| crystal | space group | system | functional | result |
|---|---|---|---|---|
| orthorhombic ZrTaTi2Si4 | Pmm2, no. 25 | at 3 GPa | revTPSS | electronic DOS in a window of about ±0.2 eV centered on the Fermi energy 0.530 states/eV per atom |
| rhombohedral Zr2Si3C3Sn2 | R3m, no. 160 | - | rev-vdW-DF2 | ρ 5.475 g/cm3; average nearest-neighbor distance 2.193 angstrom; lattice parameter along the a axis 3.197 angstrom; cell parameter along the c axis 55.54 angstrom; avg. 1NN shell distance (Zr site) 2.865 angstrom |